- CdHg2In3Sb3Se3 [#8]: GGA-PBEsol polycrystalline shear modulus in the Voigt-Reuss-Hill approximation 17.39 GPa, VRH-averaged elastic modulus E 46.13 GPa, VRH Poisson's ratio 0.327, speed of sound (longitudinal, polycrystalline) 3.256 km s⁻¹, vt (polycrystal) 1.653 km s⁻¹, elastic-constant Debye temperature TD 174.2 K
- Al4NAs2Sb [#82]: GGA-PBEsol polycrystalline shear modulus in the Voigt-Reuss-Hill approximation 41.56 GPa, VRH-averaged elastic modulus E 107.1 GPa, elastic modulus C11 124.6 GPa, elastic modulus C12 64.16 GPa, elastic modulus C13 66.60 GPa, elastic modulus C33 114.2 GPa
- SiAsS [#2]: DFT-LDA (remark: doubtful: it relaxed to a cell whose proportions differ from the given one's by over 8%) polycrystalline shear modulus in the Voigt-Reuss-Hill approximation 17.94 GPa, VRH-averaged elastic modulus E 44.28 GPa, VRH Poisson's ratio 0.234
- IrTaO4 [I41md]: SevenNet-l3i5 (machine-learned potential) polycrystalline shear modulus in the Voigt-Reuss-Hill approximation 71.69 GPa, VRH-averaged elastic modulus E 196.2 GPa, elastic modulus C11 473.5 GPa, elastic modulus C12 56.11 GPa, elastic modulus C13 208.5 GPa, elastic modulus C33 345.5 GPa
- sodium tantalum niobium oxide Na2TaNb5O16 [#1]: SevenNet-0 (machine-learned potential) polycrystalline shear modulus in the Voigt-Reuss-Hill approximation 46.15 GPa, VRH-averaged elastic modulus E 117.9 GPa, VRH Poisson's ratio 0.277, speed of sound (longitudinal, polycrystalline) 5.417 km s⁻¹, vt (polycrystal) 3.007 km s⁻¹, elastic-constant Debye temperature TD 425.8 K
- Mg2TiNbO6 [R3]: MACE-MPA-0 (machine-learned potential) polycrystalline shear modulus in the Voigt-Reuss-Hill approximation 76.25 GPa, VRH-averaged elastic modulus E 198.4 GPa, elastic modulus C11 275.8 GPa, elastic modulus C12 126.5 GPa, elastic modulus C13 112.6 GPa, elastic modulus C33 245.1 GPa
- In2S2Se [#71]: PET-MAD-S 1.6 (machine-learned potential) polycrystalline shear modulus in the Voigt-Reuss-Hill approximation 27.62 GPa, VRH-averaged elastic modulus E 69.63 GPa, VRH Poisson's ratio 0.260, speed of sound (longitudinal, polycrystalline) 4.114 km s⁻¹, vt (polycrystal) 2.342 km s⁻¹, elastic-constant Debye temperature TD 266.6 K
- intermetallic MgTaIr2 [#123]: SevenNet-l3i5 (machine-learned potential) polycrystalline shear modulus in the Voigt-Reuss-Hill approximation 58.16 GPa, VRH-averaged elastic modulus E 155.3 GPa, elastic modulus C11 266.2 GPa, elastic modulus C12 116.6 GPa, elastic modulus C13 123.3 GPa, elastic modulus C33 181.8 GPa
- intermetallic Ti2MoPd [#123]: EAM (force field) polycrystalline shear modulus in the Voigt-Reuss-Hill approximation 56.43 GPa, VRH-averaged elastic modulus E 151.2 GPa, elastic modulus C11 209.1 GPa, elastic modulus C12 130.9 GPa, elastic modulus C13 141.6 GPa, elastic modulus C33 177.3 GPa
- RbIn2BiI6 [R3]: PET-MAD-S 1.6 (machine-learned potential) polycrystalline shear modulus in the Voigt-Reuss-Hill approximation 2.19 GPa, VRH-averaged elastic modulus E 6.13 GPa, elastic modulus C11 11.44 GPa, elastic modulus C12 9.30 GPa, elastic modulus C13 8.97 GPa, elastic modulus C33 13.10 GPa
- sodium bismuth oxide Na7BiO6 [#146]: MACE-MPA-0 (machine-learned potential) polycrystalline shear modulus in the Voigt-Reuss-Hill approximation 23.93 GPa, VRH-averaged elastic modulus E 62.80 GPa, elastic modulus C11 90.83 GPa, elastic modulus C12 50.26 GPa, elastic modulus C13 37.04 GPa, elastic modulus C33 76.57 GPa
- magnesium silver zinc selenide MgAgZn2Se4 [#121]: PET-OMAD-S (machine-learned potential) polycrystalline shear modulus in the Voigt-Reuss-Hill approximation 13.80 GPa, VRH-averaged elastic modulus E 38.27 GPa, elastic modulus C11 65.57 GPa, elastic modulus C12 45.86 GPa, elastic modulus C13 53.81 GPa, elastic modulus C33 78.09 GPa
- Ag2CdGeTe4 [#121]: MACE-MPA-0 (machine-learned potential) polycrystalline shear modulus in the Voigt-Reuss-Hill approximation 11.25 GPa, VRH-averaged elastic modulus E 30.45 GPa, elastic modulus C11 44.64 GPa, elastic modulus C12 30.37 GPa, elastic modulus C13 29.58 GPa, elastic modulus C33 42.00 GPa
- intermetallic MgAgPdAu [#47]: PET-OMAD-S (machine-learned potential) polycrystalline shear modulus in the Voigt-Reuss-Hill approximation 54.35 GPa, VRH-averaged elastic modulus E 141.9 GPa, VRH Poisson's ratio 0.305, speed of sound (longitudinal, polycrystalline) 4.141 km s⁻¹, vt (polycrystal) 2.192 km s⁻¹, elastic-constant Debye temperature TD 289.6 K
- ordered ZnSe0.75Te0.25 [#8]: PET-MAD-S 1.6 (machine-learned potential) polycrystalline shear modulus in the Voigt-Reuss-Hill approximation 27.28 GPa, VRH-averaged elastic modulus E 70.42 GPa, maximum zone-centre phonon frequency ω_max of the modelled cell 212.5 cm^-1, VRH Poisson's ratio 0.291, speed of sound (longitudinal, polycrystalline) 4.148 km s⁻¹, vt (polycrystal) 2.253 km s⁻¹
- intermetallic MgAgCuIn [#216]: PET-MAD-S 1.6 (machine-learned potential) polycrystalline shear modulus in the Voigt-Reuss-Hill approximation 25.96 GPa, VRH-averaged elastic modulus E 70.34 GPa, elastic modulus C11 89.63 GPa, elastic modulus C12 76.31 GPa, elastic modulus C44 58.39 GPa, VRH Poisson's ratio 0.355
- scandium tantalum ruthenium silicide Sc2TaRu3Si3 [#38]: PET-MAD-S 1.6 (machine-learned potential) polycrystalline shear modulus in the Voigt-Reuss-Hill approximation 105.6 GPa, VRH-averaged elastic modulus E 263.0 GPa, VRH Poisson's ratio 0.245, speed of sound (longitudinal, polycrystalline) 6.231 km s⁻¹, vt (polycrystal) 3.619 km s⁻¹, elastic-constant Debye temperature TD 484.0 K
- intermetallic ScW5 [#65]: PET-MAD-S 1.6 (machine-learned potential) polycrystalline shear modulus in the Voigt-Reuss-Hill approximation 112.0 GPa, VRH-averaged elastic modulus E 284.4 GPa, VRH Poisson's ratio 0.269, speed of sound (longitudinal, polycrystalline) 4.678 km s⁻¹, vt (polycrystal) 2.629 km s⁻¹, elastic-constant Debye temperature TD 342.4 K
- magnesium arsenide MgAs2 [#98]: r²SCAN polycrystalline shear modulus in the Voigt-Reuss-Hill approximation 20.56 GPa, VRH-averaged elastic modulus E 53.21 GPa, elastic modulus C11 52.58 GPa, elastic modulus C12 39.35 GPa, elastic modulus C13 29.50 GPa, elastic modulus C33 90.57 GPa
- rubidium indium oxide RbInO2 [#166]: PET-OMAD-S (machine-learned potential) polycrystalline shear modulus in the Voigt-Reuss-Hill approximation 47.84 GPa, VRH-averaged elastic modulus E 122.3 GPa, elastic modulus C11 172.6 GPa, elastic modulus C12 67.71 GPa, elastic modulus C13 45.51 GPa, elastic modulus C33 165.0 GPa
- CuInCl4 [I-4]: GGA-PBEsol polycrystalline shear modulus in the Voigt-Reuss-Hill approximation 4.29 GPa, VRH-averaged elastic modulus E 10.10 GPa, elastic modulus C11 7.72 GPa, elastic modulus C12 0.98 GPa, elastic modulus C13 5.92 GPa
- lithium tin iodide Li2SnI6 [#148]: PET-OMAD-S+D3(BJ) (machine-learned potential) polycrystalline shear modulus in the Voigt-Reuss-Hill approximation 11.09 GPa, VRH-averaged elastic modulus E 28.42 GPa, elastic modulus C11 44.80 GPa, elastic modulus C12 12.33 GPa, elastic modulus C13 13.28 GPa, elastic modulus C33 30.15 GPa
- potassium lead selenide K2Pb2Se3 [#12]: PET-OMat-S (machine-learned potential) polycrystalline shear modulus in the Voigt-Reuss-Hill approximation 6.45 GPa, VRH-averaged elastic modulus E 17.09 GPa, VRH Poisson's ratio 0.325, speed of sound (longitudinal, polycrystalline) 2.340 km s⁻¹, vt (polycrystal) 1.193 km s⁻¹, elastic-constant Debye temperature TD 118.2 K
- cotunnite (PbCl2) [Pnma], at 8 GPa: PET-OMAD-S (machine-learned potential) polycrystalline shear modulus in the Voigt-Reuss-Hill approximation 18.96 GPa, VRH-averaged elastic modulus E 52.47 GPa, VRH Poisson's ratio 0.384, speed of sound (longitudinal, polycrystalline) 3.764 km s⁻¹, vt (polycrystal) 1.634 km s⁻¹, elastic-constant Debye temperature TD 197.1 K; vs observed: PbCl2 (orthorhombic, Pnma) at ambient pressure: shear modulus 10.24 GPa (298 K, Hill average of single-crystal constants, Brillouin scattering elastic constants), Poisson's ratio 0.342 (single crystal, 298 K, isotropic Hill average from single-crystal elastic constants, Brillouin scattering), longitudinal speed of sound 2.698 km/s (298 K, isotropic Hill average from single-crystal constants, Brillouin scattering elastic constants), transverse speed of sound 1.323 km/s (298 K, isotropic Hill average from single-crystal constants, Brillouin scattering elastic constants), Debye temperature 148.7 K (298 K, from elastic constants, from Hill average velocities, Brillouin scattering elastic constants)
- Cu3NbS3Se [#160]: PET-MAD-S 1.6 (machine-learned potential) polycrystalline shear modulus in the Voigt-Reuss-Hill approximation 24.64 GPa, VRH-averaged elastic modulus E 61.09 GPa, elastic modulus C11 68.19 GPa, elastic modulus C12 19.85 GPa, elastic modulus C13 27.57 GPa, elastic modulus C33 65.91 GPa
- Ga4BNP4 [#160]: PET-OMAD-S (machine-learned potential) polycrystalline shear modulus in the Voigt-Reuss-Hill approximation 57.05 GPa, VRH-averaged elastic modulus E 144.2 GPa, elastic modulus C11 175.7 GPa, elastic modulus C12 63.36 GPa, elastic modulus C13 52.93 GPa, elastic modulus C33 231.8 GPa
- Hg3Zn2Te5 [R3m]: GGA-PBEsol polycrystalline shear modulus in the Voigt-Reuss-Hill approximation 16.59 GPa, VRH-averaged elastic modulus E 44.24 GPa, elastic modulus C11 68.74 GPa, elastic modulus C12 32.27 GPa, elastic modulus C13 29.59 GPa, elastic modulus C33 79.35 GPa
- HfSeH2 [#160]: vdW-DF3-opt1 polycrystalline shear modulus in the Voigt-Reuss-Hill approximation 76.12 GPa, VRH-averaged elastic modulus E 187.1 GPa, elastic modulus C11 244.8 GPa, elastic modulus C12 67.30 GPa, elastic modulus C13 39.14 GPa
- Hf3TiP4 [P3m1]: MACE-MPA-0 (machine-learned potential) polycrystalline shear modulus in the Voigt-Reuss-Hill approximation 83.28 GPa, VRH-averaged elastic modulus E 205.2 GPa, elastic modulus C11 195.6 GPa, elastic modulus C12 63.35 GPa, elastic modulus C13 103.1 GPa, elastic modulus C33 239.4 GPa
- intermetallic Y2PdZnAl4 [#38]: PET-OMat-S (machine-learned potential) polycrystalline shear modulus in the Voigt-Reuss-Hill approximation 47.47 GPa, VRH-averaged elastic modulus E 119.9 GPa, VRH Poisson's ratio 0.263, speed of sound (longitudinal, polycrystalline) 5.447 km s⁻¹, vt (polycrystal) 3.089 km s⁻¹, elastic-constant Debye temperature TD 382.6 K
- TaSbO5 [#129]: MACE-MPA-0 (machine-learned potential) polycrystalline shear modulus in the Voigt-Reuss-Hill approximation 41.69 GPa, VRH-averaged elastic modulus E 111.9 GPa, elastic modulus C11 176.2 GPa, elastic modulus C12 110.8 GPa, elastic modulus C13 82.29 GPa, elastic modulus C33 167.6 GPa
- rocksalt BaO: GGA-PBEsol polycrystalline shear modulus in the Voigt-Reuss-Hill approximation 37.65 GPa, VRH-averaged elastic modulus E 97.30 GPa, relative energy E_rel (reference: P63/mmc structure) -2.99 meV atom⁻¹, VRH Poisson's ratio 0.292, speed of sound (longitudinal, polycrystalline) 4.563 km s⁻¹; vs observed: shear modulus 36.7 GPa (rock salt, 280 K, adiabatic, Hill average of single-crystal constants, ultrasonic pulse), Poisson's ratio 0.297 (rock salt, 298 K, adiabatic, Hill average of single-crystal constants, ultrasonic pulse), longitudinal speed of sound 4.528 km/s (rock salt, 296 K, adiabatic, Hill average of single-crystal constants, ultrasonic pulse)